r²SCAN predicts that a random substitutional alloy of Al$_x$Tb$_{1-x}$B$_2$ (x = 0.5) in No. 191 (remark: The cell didn't keep the structure that is given, since its atoms moved up to 1.0 Å from their sites, so its values are those of a distorted form) has an energy of mixing of 52.0 meV/atom, an alloy interaction parameter of 0.624 eV per shared site, a crystallographic density D$_x$ of 5.77 g/cm3 and a unit-cell volume increase over the Vegard value of 7.2 %.
r²SCAN predicts that a random substitutional alloy of Sr$_2$Mg$_{0.75}$Ca$_{0.25}$WO$_6$ in No. 87 (remark: The cell didn't keep the structure that is given, since the atoms of one kind of site moved 0.30 Å together, so its values are those of a distorted form) has an energy of mixing of 7.7 meV/atom, an alloy interaction parameter of 0.410 eV per shared site, a crystallographic density D$_x$ of 6.29 g/cm3 and a unit-cell volume increase over the Vegard value of 0.2 %.